Calculated properties

When a vacant O site near the interface of SiO₂ on 4H-SiC (0001) and (000-1) (depth 3.4 Å in a-SiO₂ from interface 1, on Si-face 4H-SiC (0001), site with 2 Si bonds) is calculated with HISS (remark: one site in one model; the same calculation in HSE06 missed its lab check), the transition level above valence band of 4H-SiC (+2/0) is 1.30 eV.